## Hf2TiC3 (001) [Immm, no. 71], thickness t = 19.1 Å
PBE results
WF: 3.4 eV

## CoCuInSb [Pmn21, no. 31], substitutional Hg on the In site (Hg_In), substituted fraction x = 1/8
PBE results
ΔE_sub: 0.6 eV

## gadolinium scandate (GdScO3) [Pnma, no. 62], (100) face, thickness t = 11.5 Å
HSE06 results
net magnetization: 1.4 μB/atom

## InScAlN3 [P3m1, no. 156]
r2SCAN results
unit-cell edge length a: 3.129 Å
unit cell dimension c: 7.645 Å

## Pb2TeS [P4/mmm], (110) surface, 12.6 Å film
PBEsol results
ionization energy: 4.5 eV

## Mg [Fm-3m], (001) surface, 11.3 Å film
PBEsol results
WF: 3.6 eV
observed: Mg (hcp, P63/mmc): work function 3.66 eV

## In6Al [C2/m], (100) surface, 17.5 Å film
r2SCAN results
surface formation energy: 0.4 J m⁻²

## In5AlN6 [P3m1]
PBEsol results
unit-cell edge length a: 3.460 Å
unit cell dimension c: 16.89 Å

## Cs2Ge2I3Br3 [Cm, no. 8]
LDA results
ρ: 4.860 g/cm^3
nearest-neighbor distance averaged over all atoms: 2.912 Å
unit-cell edge length a: 7.957 Å
unit-cell parameter b: 7.925 Å
unit cell dimension c: 11.18 Å
conventional unit cell angle β: 90.83 deg

## Li2Sn5 [P4/mbm], (100) surface, 15.3 Å film
PBEsol results
nearest-neighbor distance averaged over all atoms: 2.974 Å
film thickness (nucleus to nucleus): 13.89 Å
shortest interatomic distance: 2.900 Å

## MnCoFe3Ni3 [P-4m2, no. 115]
MEAM (force field) results
atomic volume: 12 Å³ per atom

## Sc2Nb2AuAg [Cm, no. 8]
PBE results
calculated energy gap: 0.0 eV

## Al2CS [P3m1], (11-20) surface, 5.2 Å film
PBEsol results
CBM depth below vacuum: 3.8 eV

## Ta3Ge4Si2 (001) [C2, no. 5], thickness t = 20.0 Å
PBEsol results
density of states N(E) averaged over approximately EF ± 0.2 eV: 0.544 states/eV per atom

## Ta2NbC3 [P-6m2, no. 187], substitutional B on the C site (B_C) (next to 2 Nb and 3 Ta), substituted fraction x = 1/18
r2SCAN results
density of states N(E) averaged over approximately EF ± 0.4 eV: 0.398 states/eV per atom

## Ga3TeSe2 [Cm, no. 8], sheet, 2 ML
PBE+D3(BJ) results
nearest-neighbor distance averaged over all atoms: 2.496 Å
thickness between the outermost atoms: 13.34 Å
mean layer spacing: 8.125 Å